Calculated properties

| Compound | Method | E_f [eV per atom] |
|---|---|---|
| α-Ti₃AlC₂ | r²SCAN+D3 | -0.89 |